DFT results

HSE06 gives neutral Se on the Fe site (Se(Fe)) in FeSeO₃F (space group P2₁/c, #14) (48-atom simulation cell) (remark: not the ground state) a computed largest eigenvalue gap in the neighborhood of the Fermi level of 2.120 eV, a computed gap between the highest occupied and lowest unoccupied levels of 0.295 eV, a net spin magnetisation per cell of 34 μB and a largest single-site spin moment (m_max) of 4.200 μB.

HISS gives a Pb dopant on a Sr site (Pb(Sr)) in SrH₂O₂ (space group Pnma, #62) (site fraction 1/8) a computed largest eigenvalue gap in the neighborhood of the Fermi level of 5.836 eV and a computed gap between the highest occupied and lowest unoccupied levels of 5.836 eV.